Computed values

With r²SCAN+U, we obtain for CrBO3 [R-3c] a shear modulus of 125 GPa and a Young's modulus of 314 GPa. With DFT-r2SCAN, we obtain for RuIr₁₁ [No. 65] a shear modulus of 240 GPa and a Young's modulus of 594 GPa. With DFT-r2SCAN, we obtain for Ta4Mn7Si [P-3m1] a shear modulus of 128 GPa and a Young's modulus of 314 GPa. With r²SCAN+U, we obtain for Ni3(PO4)2 [P21/c] a shear modulus of 43 GPa and a Young's modulus of 112 GPa. With DFT-r2SCAN, we obtain for Ta₆Mo₁₂Ga₅AlB₂₄ [No. 25] a shear modulus of 186 GPa and a Young's modulus of 456 GPa. Calculations on Pb₂ZrMoO₆ [No. 5] with r²SCAN+U yield a shear modulus of 63 GPa and a Young's modulus of 162 GPa. With DFT-r2SCAN, we obtain for AgNbF₆ [No. 225] a shear modulus of 5.2 GPa and a Young's modulus of 14.6 GPa. Calculations on TiVS₂ [No. 194] with DFT-r2SCAN yield a shear modulus of 86 GPa and a Young's modulus of 204 GPa. Calculations on Mn₃ReN₄ [No. 215] with DFT-r2SCAN yield a shear modulus of 44 GPa and a Young's modulus of 117 GPa. Calculations on SbB₂O₃F₃ [No. 1] with r²SCAN+rVV10 yield a shear modulus of 24 GPa and a Young's modulus of 59 GPa. Calculations on wurtz-stannite Ag₂CdSiS₄ with r²SCAN+rVV10 yield a shear modulus of 15 GPa and a Young's modulus of 42 GPa. Calculations on Cu₂GaAlS₄ [No. 82] with DFT-r2SCAN yield a shear modulus of 39 GPa and a Young's modulus of 101 GPa. With DFT-r2SCAN, we obtain for Sr₂MnO₃ [No. 29] a shear modulus of 45 GPa and a Young's modulus of 116 GPa. With r²SCAN+rVV10, we obtain for BiSbS₃ [No. 160] a shear modulus of 22 GPa and a Young's modulus of 54 GPa. With DFT-r2SCAN, we obtain for Y₄RuPt₆Ge₆ [No. 229] a shear modulus of 72 GPa and a Young's modulus of 186 GPa. When Al2SiO5 (sillimanite, Pnma) is measured, the shear modulus is 91.5 GPa (298 K, Voigt-Reuss-Hill average) and the Young's modulus is 235.9 GPa. With DFT-r2SCAN, we obtain for Al2SiO5 [Cmc21] a shear modulus of 41 GPa and a Young's modulus of 107 GPa. With r²SCAN+U+rVV10, we obtain for LiMnSBr [No. 31] a shear modulus of 11 GPa and a Young's modulus of 31 GPa. With DFT-r2SCAN, we obtain for Ni₂Pd₉AgTe₂ [No. 123] a shear modulus of 44 GPa and a Young's modulus of 119 GPa. Calculations on Sc₃Ge [No. 194] with DFT-r2SCAN yield a shear modulus of 41 GPa and a Young's modulus of 103 GPa. Calculations on Fe3ScRh2O9 [P63/mcm] with r²SCAN+U yield a shear modulus of 75 GPa and a Young's modulus of 201 GPa. Calculations on Zn₃Fe₁₄O₂₄ [No. 44] with r²SCAN+U yield a shear modulus of 70 GPa and a Young's modulus of 185 GPa. With DFT-r2SCAN, we obtain for Mg7Ga4 [P-6m2] a shear modulus of 32 GPa and a Young's modulus of 79 GPa. Calculations on MnCr₅N₃ [No. 8] with DFT-PBEsol yield a shear modulus of 142 GPa and a Young's modulus of 366 GPa. Calculations on Zn₇Fe₂₂O₄₀ [No. 8] with r²SCAN+U yield a shear modulus of 72 GPa and a Young's modulus of 189 GPa.